First-principles data

At the SCAN+rVV10 level, Hg₂Cd₂SSe₃ (#38) shows an average volume per atom of 27.7 A^3/atom. At the r2SCAN meta-GGA level, AlPt₂MgCa (#119) shows an average volume per atom of 19.5 A^3/atom. At the PET-OMat-S (machine-learned potential) level, TiNi4Al5 (P4/mmm) shows an average volume per atom of 12.8 A^3/atom. According to SevenNet-0 (machine-learned potential), Sr₂Ba₂P₂O (#139) has an average volume per atom of 28.8 A^3/atom. According to PET-OMat-S+D3(BJ) (machine-learned potential), In₂Ga₂P₃As (#35) has an average volume per atom of 23.5 A^3/atom. At the PET-OMAD-S (machine-learned potential) level, Mg2ZnSnSe4 (I-42m) shows an average volume per atom of 27.4 A^3/atom. At the DFT (PBEsol) level, digallium pentatelluride (#87) shows an average volume per atom of 29.9 A^3/atom. According to DFT (PBEsol), Al₈GaInAs₈Sb₂ (#5) has an average volume per atom of 24.5 A^3/atom. According to MACE-MPA-0 (machine-learned potential), Nb2MnRu3 (P4/mmm) has an average volume per atom of 15.4 A^3/atom. At the DFT-LDA level, Au₃Na₂RbSb₂ (#166) shows an average volume per atom of 24.9 A^3/atom. At the rVV10 level, WSSe (Pm) shows an average volume per atom of 20.0 A^3/atom. According to r2SCAN meta-GGA, ZnMnF₄ (#14) (remark: not the ground state) has an average volume per atom of 12.3 A^3/atom. At the DFT (PBEsol) level, PtNi₃Si₄Ge₄ (#139) shows an average volume per atom of 14.9 A^3/atom. According to r2SCAN meta-GGA, NbRu3 (I4/mmm) has an average volume per atom of 14.6 A^3/atom. At the DFT (PBEsol) level, CaRhAsF (P4/nmm) shows an average volume per atom of 16.2 A^3/atom. According to PET-MAD-S 1.6 (machine-learned potential), PbSn₃Ti₁₂ (#44) has an average volume per atom of 18.2 A^3/atom. According to DFT (PBEsol), TiIn₂FCl₄ (#123) has an average volume per atom of 25.7 A^3/atom. At the HISS level, AlInTiHf (#139) shows an average volume per atom of 18.8 A^3/atom. According to SevenNet-l3i5+D3(BJ) (machine-learned potential), Sr2ZrSnO6 (P21/c) has an average volume per atom of 13.8 A^3/atom. According to SevenNet-l3i5 (machine-learned potential), Li₂RbF₃ (#71) has an average volume per atom of 13.1 A^3/atom. According to r2SCAN meta-GGA, RuCo₃Ni₂Si₄ (#10) has an average volume per atom of 11.9 A^3/atom. According to DFT (PBEsol), ordered Hg₀.₂₅Zn₀.₇₅Te (#8) has an average volume per atom of 29.4 A^3/atom. According to PET-OMat-S (machine-learned potential), Al₄Ru₂Co₄WTi (#25) has an average volume per atom of 12.9 A^3/atom. At the DFT (PBEsol) level, In₃Au₃Ni₄ (#10) shows an average volume per atom of 16.4 A^3/atom. At the r2SCAN meta-GGA level, TiMo2Al2 (P4/mbm) shows an average volume per atom of 15.5 A^3/atom. At the PET-OMAD-S (machine-learned potential) level, Ga₂Pt₅Y (#69) shows an average volume per atom of 15.7 A^3/atom. According to DFT (PBEsol), mu-Fe₇Ta₆ has an average volume per atom of 13.5 A^3/atom. According to MACE-MPA-0 (machine-learned potential), PdNi₄ (#71) has an average volume per atom of 11.9 A^3/atom. At the MACE-MPA-0 (machine-learned potential) level, YLaO₂ (#166) shows an average volume per atom of 21.2 A^3/atom. According to PET-OMat-S (machine-learned potential), Fe₂VTaP₂ (#31) has an average volume per atom of 12.1 A^3/atom. According to r2SCAN+D3(BJ), ReMoVSe5Te (Cm) has an average volume per atom of 21.1 A^3/atom. At the DFT (PBEsol) level, RbMgBi (P4/nmm) shows an average volume per atom of 35.1 A^3/atom.